W(110) (clean surface), reaction [C6H6N]* + MoCp2H2 → H* + [C6H6N]MoH(C5H5)2* (MoCp2H2 = bis(cyclopentadienyl)dihydridomolybdenum) at a full inhibitor layer of aniline (bound by aniline → C6H6N* + ½ H2; 2.7 per nm²), 1.48 nm² cell
functional: rev-vdW-DF2//r2SCAN+rVV10
remark: not checked against measurements
final-state energy with products adsorbed, relative to reactants at infinite separation: -0.22 eV

amorphous HfO2 with 6.7 OH per nm², carrying the product of O-H* + Mo(NtBu)2(NMe2)2 → O-Mo(NtBu)2(NMe2)* + HNMe2, reaction Mo(NtBu)2(NMe2)* + H2 → MoH(NtBu)(NHtBu)(NMe2)*, 2.39 nm² cell
functional: rev-vdW-DF2//r2SCAN+rVV10
remark: not checked against measurements; one patch of a glass that a learned potential made; other bonds change too; the reference surface relaxed to a lower form
activation barrier from the adsorbed state: 1.30 eV
energy of the transition state with respect to the separated reactants: 1.22 eV
final-state energy with products adsorbed, relative to reactants at infinite separation: 0.05 eV

bare Mo(110), reaction CoCp2 → C10H9Co* + H* (by C-H scission; CoCp2 = bis(cyclopentadienyl)cobalt), 1.12 nm² cell, gas at 10 Pa
functional: transition-state theory on rev-vdW-DF2//r2SCAN+rVV10
remark: this method missed its lab check on sticking probabilities; crowded by its periodic images; the adsorbed molecule has a nearly broken bond
Arrhenius activation energy referenced to the adsorbed state at 250 °C: 0.41 eV
log k (base 10, k in s⁻¹) for the surface reaction from the adsorbed state at 250 °C: 9.2

amorphous SiO2 with 4.1 OH/nm², reaction O-[C3H9Si]* + Al(iBu)3 → O-Al(iBu)2* + [C3H9Si]iBu (Al(iBu)3 = triisobutylaluminium) at a full inhibitor layer of (dimethylamino)trimethylsilane (bound by SiMe3(NMe2) + H* → SiC3H9* + C2H7N; 2.8 per nm²), 1.45 nm² cell, gas at 10 Pa
functional: transition-state theory on ωB97M-V//r2SCAN+rVV10
remark: not checked against measurements; from a constrained structure, not a true saddle; one patch of a glass that a learned potential made; the slab has a lower form; with estimated vibrations
log10 of the site-normalized net reaction rate in s⁻¹ at 150 °C, with competing channels neglected: -19.6
log10 of the site-normalized net reaction rate in s⁻¹ at 250 °C, with competing channels neglected: -16.6
log10 of the site-normalized net reaction rate in s⁻¹ at 350 °C, with competing channels neglected: -14.5

Cu(111) (clean surface), reaction [C6H6N]* + Ru(EtCp)2 → EtCp* + [C6H6N]Ru(EtCp) (Ru(EtCp)2 = bis(ethylcyclopentadienyl)ruthenium) at a full inhibitor layer of aniline (bound by aniline → C6H6N* + ½ H2; 5.4 per nm²), less one molecule per cell,, 1.48 nm² cell
functional: optB88-vdW//r2SCAN+rVV10
remark: not checked against measurements; a higher saddle may lie on the way; a surface atom is drawn up, over an unknown barrier; an inhibitor lifts off the surface, over an unknown barrier; from a constrained structure, not a true saddle; the products lie above the transition state
energy of the transition state with respect to the separated reactants: 2.70 eV

Ru(0001), with a quarter layer of O in hcp hollows (2×2), reaction MoCl5 → MoCl4* + Cl* at a full inhibitor layer of aniline (bound by aniline → C6H6N* + ½ H2; 4.0 per nm²), less one molecule per cell,, 1.76 nm² cell
functional: optB88-vdW//r2SCAN+rVV10
remark: not checked against measurements
energy of the transition state with respect to the separated reactants: -2.40 eV
activation barrier from the adsorbed state: 0.68 eV
increase in TS energy caused by the inhibitor, relative to the uninhibited surface, each at its best site: 1.09 eV
final-state energy with products adsorbed, relative to reactants at infinite separation: -2.42 eV

CoSi2(111) (bare, Si-Co-Si termination), reaction aniline → C6H6N* + H* (by C-H scission), 1.10 nm² cell
functional: r2SCAN+rVV10
remark: not checked against measurements
energy change from isolated reactants to adsorbed products, surface annealed: -0.99 eV

bare TiN(100), reaction [C4H9S]* + WCl5 → Cl* + [C4H9S]WCl4 at a full inhibitor layer of butanethiol (bound by BuSH → C4H9S* + ½ H2; 5.6 per nm²), 1.78 nm² cell, gas at 10 Pa
functional: transition-state theory on rev-vdW-DF2//r2SCAN+rVV10
remark: not checked against measurements; from a constrained structure, not a true saddle; in the adsorbed product the ligand only bridges to the surface; other bonds change too; the reference layer relaxed to a lower form; the top is only an upper limit; the top may be a constrained point on the way into the layer; with estimated vibrations
log10 of the backward rate constant (s⁻¹) at 400 °C: 1.8

bare Pt(111), reaction [C4H7O]* + MoCl5 → Cl* + [C4H7O]MoCl4* at a full inhibitor layer of butanal (bound by butanal → C4H7O* + ½ H2; 5.4 per nm²), 1.67 nm² cell, gas at 10 Pa
functional: transition-state theory on rev-vdW-DF2//r2SCAN+rVV10
remark: not checked against measurements; an unconfirmed saddle; the adsorbed precursor is ionized, so this holds only at about one per cell; the reference layer relaxed to a lower form; with estimated vibrations
log k (base 10, k in s⁻¹) for the surface reaction from the adsorbed state at 400 °C: -4.5

hydroxylated monoclinic ZrO2(-111), with 4.5 bridging OH per nm², reaction O-H* + Zr(NMe2)4 → O-Zr(NMe2)3* + HNMe2 (Zr(NMe2)4 = tetrakis(dimethylamido)zirconium) at a full inhibitor layer of butanethiol (bound by BuSH + OH* → C4H9S* + H2O; 3.0 per nm²), less one molecule per cell,, 1.33 nm² cell, gas at 10 Pa
functional: transition-state theory on rev-vdW-DF2//r2SCAN+rVV10
remark: not checked against measurements; an unconfirmed saddle; other bonds change too; with estimated vibrations
Arrhenius activation energy referenced to the adsorbed state at 250 °C: 0.37 eV
log k (base 10, k in s⁻¹) for the surface reaction from the adsorbed state at 250 °C: 9.5
log10 of the backward rate constant (s⁻¹) at 250 °C: 11.2
log10 of the reactive uptake coefficient at 250 °C: -5.7

amorphous Al2O3 with 7.2 OH/nm², reaction O-H* + MoO2Cl2 → O-MoO2Cl* + HCl at a full inhibitor layer of butylsilane (bound by SiH3(nBu) + H* → SiC4H11* + H2; 2.7 per nm²), less one molecule per cell,, 1.11 nm² cell, gas at 10 Pa
functional: transition-state theory on rev-vdW-DF2//r2SCAN+rVV10
remark: not checked against measurements; a higher saddle may lie on the way; an unconfirmed saddle; one patch of a glass that a learned potential made; the slab has a lower form; with estimated vibrations
Arrhenius activation energy referenced to the adsorbed state at 400 °C: 0.41 eV
log k (base 10, k in s⁻¹) for the surface reaction from the adsorbed state at 400 °C: 10.2
log10 of the backward rate constant (s⁻¹) at 400 °C: 11.2
log10 of the reactive uptake coefficient at 400 °C: -3.7

amorphous Ta2O5 with 4.7 OH per nm², carrying the product of O-H* + MoO2Br2 → O-MoO2Br* + HBr, reaction MoO2Br* + H2 → MoHO2* + HBr, 1.27 nm² cell, gas at 10 Pa
functional: transition-state theory on HSE06-D3(BJ)//r2SCAN+rVV10
remark: not checked against measurements; one patch of a glass that a learned potential made; the precursor's own reaction is doubtful; the slab has a lower form
log10 of the backward rate constant (s⁻¹) at 250 °C: 8.5
Arrhenius activation energy for desorption of the gaseous product at 250 °C: 0.36 eV
log10 of the desorption rate constant of the gaseous product in s⁻¹ at 250 °C: 11.3
log10 of the reactive uptake coefficient at 250 °C: -16.7